cubic CaF2, nearest-neighbor H(i)–H(i) pair, charge 0, atom: Ca with 8 F at 2.34 to 2.38 Å and 1 H at 2.55 Å, 2.5 Å from the defect / r2SCAN ΔSCF (remark: such values missed their lab check, which had only other elements) / Ca 2p core-level shift relative to the perfect crystal: 0.11 eV / Ca 2p BE shift due to initial-state effects, relative to the perfect lattice: 0.13 eV / final-state contribution to the Ca 2p core-level shift relative to the perfect crystal: -0.02 eV